Calculated properties

r²SCAN gives La3ThPa2N6 in C2/m a DOS at EF with SOC of 0.36 per eV per atom.